DFT results

ZrO2 (100) (P42/nmc), 9.0 Å thick film | DFT (r2SCAN) | ionization potential 5.33 eV
AlGaScN3 (010) (Imm2), 8.7 Å thick film | DFT-PBEsol | surface energy σ 1.09 J m-2
auricupride (Cu3Au), (111) surface plane, 6.4 Å thick film | DFT (r2SCAN) | electron work function 4.98 eV
ZnHgCd2S4 (P3m1), neutral Cd-on-Zn antisite, 32-atom simulation cell | DFT-PBEsol | mean outward NN displacement Δr around the defect 0.137 angstrom | maximum host-atom displacement 0.153 angstrom
α-CdSO4 | SevenNet-l3i5 (machine-learned potential) | enthalpy of formation -1.36 eV atom⁻¹ [expt.: formation enthalpy -926.17 kJ/mol (298 K)]
L10 GaMn (110), 13.4 Å thick film | DFT-PBEsol | electronic DOS in a window of about ±0.2 eV centered on the Fermi energy 0.622 states/eV per atom | spin polarisation in the vicinity of the Fermi level -22.08 % | max. atomic spin moment m_s 3.247 μB
PtSnS4 (P2/m), 2D form, 1-layer slab | rev-vdW-DF2 | calculated energy band gap 1.28 eV
BiSbSTe2 (010) (Cm), 6.3 Å thick film | DFT-PBEsol | mean nearest-neighbour distance 2.728 angstrom | slab thickness d between the centres of the outermost atoms 5.225 angstrom | shortest nearest-neighbor distance 2.506 angstrom
spinel CuCo2S4 | SevenNet-0 (machine-learned potential) | enthalpy of formation -0.43 eV atom⁻¹
PtTi3 (Pm-3n), Hf-for-Ti substitution, substituted fraction x = 1/24 | DFT-PBE | electronic DOS in a window of about ±0.4 eV centered on the Fermi energy 1.130 states/eV per atom
ZrSnSe4 (C2/m) | vdW-DF-cx | electronic DOS in a window of about ±0.2 eV centered on the Fermi energy 0.256 states/eV per atom
ordered In0.5Ga0.5Se (P-3m1) | PBE+D3(BJ) | enthalpy of formation -0.49 eV atom⁻¹
Al2ScP3 (P-6m2), Se-for-P substitution (next to 6 Al), substituted fraction x = 1/12 | SevenNet-l3i5 (machine-learned potential) | substitution energy -0.89 eV
ordered Ge0.7Si0.3 (P1), neutral Ge-site vacancy (site 6 of 7), 30-atom simulation cell | DFT-PBE | mean outward NN displacement Δr around the defect -0.303 angstrom | maximum host-atom displacement 0.346 angstrom
ordered Si3.5Ge1.5C2 (R3m) | DFT (LDA) | enthalpy of formation 0.30 eV atom⁻¹
Ge2STe (Cm) | DFT-PBEsol | enthalpy of formation -0.18 eV atom⁻¹